DFT results

Formula	System	Functional	Remark	Result
CCHCHCCCH2CH2CO_ads on ruthenium (0001)	-	r²SCAN+rVV10//rev-vdW-DF2	the same calculation in rev-vdW-DF2 missed its lab check	formation energy relative to CH4(g), H2O(g) and H2(g) 7.74 eV
chlorine substituting for oxygen in amorphous InGaZnO4 with a low density of 5.24 g/cm³	at an O site originally bonded to Ga at 1.84 Å, Ga at 1.84 Å, Zn at 2.04 Å, Fermi level at the conduction band minimum, against ½Cl2 and ½O2	DD-PBE0	a learned potential made the glass; not checked against measurements; one site in one model	formation energy in charge state +1 2.40 eV; formation energy in charge state -1 2.90 eV
Mo(CH2CHCH)_ads on molybdenum (110)	-	r²SCAN+rVV10//rev-vdW-DF2	the same calculation in rev-vdW-DF2 missed its lab check	formation energy referenced to solid Mo and gas-phase CH4 and H2 3.06 eV
Rh(cyclo[CH2CH2CHCHCH2CHCHCH]) adsorbed on Rh(111) precovered with 4.0 N per nm²	1.01 nm² cell	rev-vdW-DF2	this method missed its lab check on clean surfaces	formation energy referenced to solid Rh and gas-phase CH4 and H2 7.36 eV; E_ads − E_ads(clean surface), positive if weaker -0.02 eV